Calculated properties

When tetragonal ZnAl2Se4 (P-42m) (+1.5% uniaxial strain along [110]) is calculated with PBEsol+U (remark: without LO-TO splitting), the ω_max(Γ) is 398 cm⁻¹.
We ran MACE-MPA-0 (machine-learned potential) on rhombohedral InAl4P4As (R3m) (+1% uniaxial strain along [1-100]) and found that its strain energy Es is 0.753 meV per atom and its σ (uniaxial, tension positive) is 1.087 GPa.
We ran TM on rhombohedral IrRh (R-3m) and found that its density of states N(E) averaged over approximately EF ± 0.2 eV is 1.138 states/eV per atom, its mean carrier speed at the Fermi energy is 6.089 10⁵ m/s, its isotropically averaged Drude plasma energy is 9.706 eV, its intraband plasma energy for polarisation parallel to the basal plane is 9.810 eV, its intraband plasma energy for polarisation parallel to the c axis is 9.494 eV and its ⟨ρλ⟩ (orientational average) is 3.669 10⁻¹⁶ Ω m².
When tetragonal V2Ag3Zn (P4/mmm) is calculated with DFT-r2SCAN (remark: not the ground state; doubtful), the E_f is 0.3 eV/atom.